BaRuGa3 (Pm-3m) | r²SCAN | interband contribution to ε2 at 3 eV 18 | interband contribution to ε2 at 5 eV 6.7
Ir₂VTi₃ (P3̄m1) | r²SCAN | interband contribution to ε2 at 3 eV 19 | interband contribution to ε2 at 5 eV 14
CaSc2Ga6 (Immm) | r²SCAN | interband contribution to ε2 at 0.5 eV 9.0 | interband contribution to ε2 at 0.75 eV 13 | interband contribution to ε2 at 1 eV 13 | interband contribution to ε2 at 1.25 eV 22 | interband contribution to ε2 at 1.5 eV 21 | interband contribution to ε2 at 2 eV 29
titanium monoboride (TiB) (Pnma) | r²SCAN | interband contribution to ε2 at 3 eV 15 | interband contribution to ε2 at 5 eV 11
Y₆GeBi₂Te₃ (C2/m) | r2SCAN+rVV10 | interband contribution to ε2 at 3 eV 9.4 | interband contribution to ε2 at 5 eV 10
Ga₃PtNi₄ (Pmma) | r²SCAN | interband contribution to ε2 at 0.5 eV 89 | interband contribution to ε2 at 0.75 eV 55 | interband contribution to ε2 at 1 eV 39 | interband contribution to ε2 at 1.25 eV 32 | interband contribution to ε2 at 1.5 eV 26 | interband contribution to ε2 at 2 eV 17
PdRuZrSc (F4̄3m) | r²SCAN | interband contribution to ε2 at 0.5 eV 37 | interband contribution to ε2 at 0.75 eV 30 | interband contribution to ε2 at 1 eV 41 | interband contribution to ε2 at 1.25 eV 27 | interband contribution to ε2 at 1.5 eV 22 | interband contribution to ε2 at 2 eV 13
Al₂NiZr (Pnma) | r²SCAN | interband contribution to ε2 at 0.5 eV 49 | interband contribution to ε2 at 0.75 eV 47 | interband contribution to ε2 at 1 eV 47 | interband contribution to ε2 at 1.25 eV 37 | interband contribution to ε2 at 1.5 eV 26 | interband contribution to ε2 at 2 eV 20